First-principles data

| compound | symmetry | system | method | remark | result |
|---|---|---|---|---|---|
| Zn2NiSr2P3 | P63/mmc, hexagonal | zirconium substitutional on strontium (Zr_Sr), 1 of 12 replaced | PBEsol+DMFT | - | long-time d-shell moment in the paramagnet (maximum over sites) 0.169 Bohr magnetons; max. d-shell μ_inst 0.962 Bohr magnetons |
| ScSb3Se4Te2 | Cm | sheet, 1 layer | r2SCAN+D3(BJ) | - | mean NN distance 2.784 Å; vertical height h between the lowest and highest atoms 6.876 Å; a-axis lattice constant 4.041 Å; unit-cell parameter b 7.098 Å |
| Sc4NS | C2/m, monoclinic | (010) facet, 8.4 Å thick film | r2SCAN | - | density of states N(E) averaged over approximately EF ± 0.2 eV 0.914 states/eV per atom |
| In4Sr2Ba3 | P-3m1, trigonal | (10-11) facet, 4.6 Å thick film | PBEsol | - | computed Eg 0.00 eV |
| InPd2Np2 | P4/mbm, tetragonal | tin substitutional on indium (Sn_In), 1 of 6 replaced | HSE06 | not the ground state; doubtful: it includes the strain energy of another functional's geometry | substitution energy -1.54 eV |
| Sr3Li4Ge2N6 | C2/m, monoclinic | phosphorus substitutional on nitrogen (P_N) (5-fold site), 1 of 18 replaced | HSE06 | - | computed largest spacing between adjacent energy levels near the Fermi level 3.178 eV; computed energy separation between the highest filled and lowest empty states 3.178 eV |
| Ba2GeO4 | I4/mmm, tetragonal | (001) facet, 19.4 Å thick film | PBEsol | - | computed Eg^dir 2.451 eV |
| Pt2Pd4GeSi2 | P1 | neutral Pd-on-Pt antisite (3-fold site), 27-atom cell | LDA | - | density of states N(E) averaged over approximately EF ± 0.4 eV 0.227 states/eV per atom |